First-principles data

transition-state theory on r2SCAN+rVV10 predicts that the reaction O-H* + Ru(EtCp)2 → O-Ru(EtCp)* + EtCpH (Ru(EtCp)2 = bis(ethylcyclopentadienyl)ruthenium) at a full inhibitor layer of (dimethylamino)trimethylsilane (bound by SiMe3(NMe2) + H* → SiC3H9* + C2H7N; 2.5 per nm²) on model Ru native oxide: disordered RuO$_{2}$ overlayer on Ru(0001), 3.8 OH per nm² (supercell area 1.57 nm², p$_{gas}$ = 10 Pa) (remark: not checked against measurements; a lower path may exist; a surface atom is drawn up, over an unknown barrier; an unconfirmed saddle; one patch of a glass that a learned potential made; with estimated vibrations) has a log10 of the net rate per site in s⁻¹, ignoring competing reactions (150 °C) of -33.7, a log10 of the net rate per site in s⁻¹, ignoring competing reactions (250 °C) of -27.6 and a log10 of the net rate per site in s⁻¹, ignoring competing reactions (350 °C) of -23.5.

rev-vdW-DF2 predicts that I_Se in free-standing monolayer 2H-MoSe$_{2}$ (remark: not checked against measurements) has a formation energy when neutral (from solid I and solid Se) of 1.98 eV.

r2SCAN ΔSCF on r2SCAN+rVV10 geometries gives a surface O atom (bonded to 3 Mo, and to W of the adsorbate; 0.1 Å above the adsorbate-free surface's top heavy atom) beside intact adsorbed WF6 on Mo(110), with half a layer of O in threefold hollows (2×1) (coverage 0.89 per nm²) (remark: its lab check passed, but had no case like this) a core-level O 1s binding energy (from the Fermi level, calibrated to one measured line) of 531.27 eV.

rev-vdW-DF2 predicts that Mg_Mo in free-standing monolayer 2H-MoS$_{2}$ (remark: such values missed their lab check) has a transition level above valence band (+1/0) of 0.00 eV, a transition level below conduction band (+1/0) of 1.73 eV, a transition level relative to the vacuum level (+1/0) of -6.16 eV, a transition level above valence band (0/-1) of 0.93 eV, a transition level below conduction band (0/-1) of 0.80 eV and a transition level relative to the vacuum level (0/-1) of -5.23 eV.

r2SCAN-D4//ωB97X-D3(BJ) gives the addition CrO$_{2}$Cl$_{2}$(g) + H$_{2}$O(g) → CrO(OH)$_{2}$Cl$_{2}$(g) (remark: not checked against measurements) a reaction enthalpy at 298 K of 61.2 kJ/mol.

B3LYP-D4/C-PCM with 12 explicit outer waters gives [MnCl$_{3}$(H$_{2}$O)$_{2}$]⁻(aq) (trigonal bipyramidal, sextet) a mean bond length from Mn to Cl of 2.474 Å, a mean bond length from Mn to water of 2.213 Å, a number of hydrogen bonds donated to the outer waters of 4 and a number of hydrogen bonds accepted from the outer waters of 9.

HSE06 on r2SCAN geometries gives a Zn atom (bonded to 5 O; 3.26 Å from the defect) at an O vacancy holding two H (charge +2; as one H on metal and a hydroxyl; the missing O was bonded to 2 In and 2 Zn; nearest metals In at 2.0 Å, Zn at 2.1 Å, In at 2.7 Å, Zn at 3.3 Å and Zn at 3.4 Å) in amorphous In-Zn oxide (In:Zn = 2:1) (remark: such values missed their lab check; a learned potential made the glass) a quadrupole coupling C_Q of ⁶⁷Zn of -20.9 MHz.

RPBE//r2SCAN+rVV10 predicts that the etch step *Ga + *OH + HF(g) + H2O(g) → *Ga-F + H2O(g) + H2O(g) (HF turning OH into H2O, with H2O as the proton's relay, with its F going to Ga) on amorphous InGaZnO$_{4}$ surface with 6.9 OH nm⁻² (1.16 nm² surface cell) (remark: not checked against measurements; no saddle was found; one patch of a glass that a learned potential made; the barrier from the intact adsorbed state is unknown; the surface is metastable, as it has a lower form) has an overall barrier (largest rise from any state to a later one, desorption included) of 0.19 eV.